{"formula": "cubic rubidium bromide (110)/half-Heusler TaRuSb (110) stack", "xc": "r²SCAN+rVV10", "work of separation [J/m²]": 0.576, "shortest distance across [Å]": 2.67, "interface dipole [eV]": -1.98}
{"formula": "rhombohedral aluminum fluoride (11-20)/monoclinic hafnium oxide (10-1) heterojunction", "xc": "r²SCAN+rVV10 with HSE06 band edges", "valence offset (film less substrate) [eV]": -4.31, "conduction offset (film less substrate) [eV]": 0.771}
{"formula": "P-4m2 AlInP2(112) [zincblende (110)] on Fm-3m LiF(100), fit 2", "xc": "r²SCAN+rVV10", "work of separation [J/m²]": 0.399, "shortest distance across [Å]": 1.81, "interface dipole [eV]": 1.91}
{"formula": "cubic silicon (111)/cubic calcium fluoride (111) stack, coincidence cell 3", "xc": "r²SCAN+rVV10", "shortest distance across [Å]": 1.77}
{"formula": "fcc palladium (111)/tetragonal cadmium diarsenide (110) stack", "xc": "r²SCAN+rVV10", "shortest distance across [Å]": 2.31, "interface dipole [eV]": 1.48}
{"formula": "monolayer zirconium trisulfide stacked on monolayer zirconium nitride chloride", "xc": "r²SCAN+rVV10 with HSE06 band edges", "electron barrier from the lower sheet into the upper [eV]": -0.0912}
{"formula": "orthorhombic strontium hydride (011)/orthorhombic LaAsTe (001) stack, coincidence cell 3", "xc": "r²SCAN+rVV10", "work of separation [J/m²]": 1.15, "shortest distance across [Å]": 2.21, "interface dipole [eV]": -0.397}
{"formula": "tetragonal magnesium fluoride (110)/cubic boron phosphide (110) stack", "xc": "r²SCAN+rVV10", "work of separation [J/m²]": 0.183, "shortest distance across [Å]": 1.59, "interface dipole [eV]": -0.722}
{"formula": "rhombohedral thallium antimony telluride (0001)/silica (100) (P43212) stack", "xc": "r²SCAN+rVV10", "shortest distance across [Å]": 2.27}
{"formula": "N-terminated tantalum nitride (11−21) (ε-TaN structure)/nickel monoaluminide (110) interface", "xc": "r²SCAN+rVV10", "work of separation [J/m²]": 2.72, "work of adhesion (at most twice the metal's surface energy) [J/m²]": 2.72, "contact angle [degrees]": 68.8, "spacing [Å]": 1.44}
{"formula": "face-centered cubic silver (110)/cubic rubidium hexachlorostannate (110) stack", "xc": "r²SCAN+rVV10", "remark": "this method failed a lab check: work of separation", "work of separation [J/m²]": 0.707}
{"formula": "1L-PtS2 in contact with palladium (111)", "xc": "r²SCAN+rVV10 with HSE06 band edges", "remark": "this method failed a lab check: a barrier's change between two contacts, against spectra", "electron barrier [eV]": 1.26, "hole barrier [eV]": 1.39}
{"formula": "tantalum nitride (10−11) (ε-TaN structure)/indium (101) interface", "xc": "r²SCAN+rVV10", "work of separation [J/m²]": 1.67, "work of adhesion (at most twice the metal's surface energy) [J/m²]": 1.03, "contact angle [degrees]": 0, "spacing [Å]": 1.84}
{"formula": "Pm-3m Sc3InN(110) on R-3m RbDyO2(10-14)", "xc": "r²SCAN+rVV10", "remark": "this method failed a lab check: work of separation", "work of separation [J/m²]": 1.19}
{"formula": "fcc platinum (100)/tetragonal thallium tetrafluoroaluminate (001) stack", "xc": "r²SCAN+rVV10", "remark": "this method failed a lab check: work of separation", "work of separation [J/m²]": 0.731}
{"formula": "hexagonal tantalum diboride (0001)/cubic indium phosphide (111)B stack, coincidence cell 2", "xc": "r²SCAN+rVV10", "remark": "this method failed a lab check: work of separation", "work of separation [J/m²]": 3.57}